Formula; Space group; Case; Theory; Remark; Result; experiment
(010)-oriented monoclinic FeAsO₄ surface; -; 12.2 Å film; PBEsol+DMFT; not the ground state; "largest local d moment surviving at long times in the paramagnet 4.718 μB; largest equal-time local magnetic moment of any d shell 4.745 μB"; -
Ca2Pd3Sb; P63/mmc; Sn substituting for Sb, 1 in 6; r2SCAN+SOC; doubtful: it includes the strain energy of another functional's geometry; ΔE_sub 0.36 eV; -
orthorhombic InS; Pnnm; -; DSH; doubtful: the k-points may have missed a band edge, or a crossing of bands; "calculated largest energy gap near the Fermi level 1.987 eV; calculated HOMO-LUMO gap 1.987 eV"; band gap 2.07 eV (β, orthorhombic, indirect)
Cs2PaF7; C2/c; (001) surface, 13.9 Å film; HSE06 hybrid DFT; doubtful: this method may have relaxed the cell to another structure than the given one; VBM depth below vacuum 9.04 eV; -